Calculated properties

## Ga replacing Hf near the interface of an amorphous HfO₂ layer on amorphous In₃GaZn₂O₈, 0.7 Å from interface 2 in a-HfO₂, coordinated by 8 O
TASK results
remark: one site in one model; shallow levels aren't counted
stable charge state q at EF = EV (amorphous In₃GaZn₂O₈): 0.00 e
q(EF = E_CBM), a-In₃GaZn₂O₈: -1 e

## indium gallium oxide (amorphous, 1 In per 1 Ga), Ga atom (bonded to 4 O at 1.86 to 1.89 Å) (the lower in coupling of 2 such), defect-free quenched configuration #5
LAK on r2SCAN geometries results
remark: such values missed their lab check; a learned potential made the glass; the sign means little, as η is near 1
gallium-71 quadrupolar coupling C_Q: -12.6 MHz

## amorphous In-Ga-Zn oxide (In:Ga:Zn = 3:1:1), In atom (neighbours O at 2.02, 2.05, 2.07 and 2.16 Å; nearest metal Zn at 2.84 Å; 2.59 Å from the defect) at an O vacancy (charge +2; the missing O was bonded to 3 In and 1 Zn; nearest metals In at 2.5 Å, In at 2.6 Å, Zn at 2.7 Å, In at 2.9 Å and In at 3.4 Å)
HSE06 on r2SCAN geometries results
remark: such values missed their lab check, which had only other elements; a learned potential made the glass; the sign means little, as η is near 1
¹¹⁵In quadrupolar coupling constant C_Q: -266 MHz
EFG tensor asymmetry: 0.91

## alpha-quartz SiO₂, Sn(Si)–Cuᵢ center, charge +2, spin 1/2, about C1 symmetry, nucleus: O with 2 Si at 1.65 to 1.67 Å and 1 Cu at 2.22 Å, 2.22 Å from the atom with the most spin
PBEsol on HSE06 geometries results
remark: the sign means little, as η is near 1
quadrupolar coupling constant χ of oxygen-17: -4.21 MHz